RPBE on r2SCAN geometries run on hafnium in place of an titanium atom in amorphous Ti35Al15N50, mean of the per-site values (remark: not checked against measurements; a learned potential made the glass) finished: ΔE_sub, reference: bulk Hf, bulk Ti = 0.03 eV
ωB97X-D3(BJ) run on the reactant complex of the gas-phase oxidative addition Cu(acac) + CH3OH → CuH(CH3O)(acac), singlet; acac: acetylacetonate finished: entropy minus the summed entropies of the isolated reactants, all at 1 bar and 298 K = -141.5 J/(mol K), q_Hirshfeld (first reactant fragment) = -0.14 e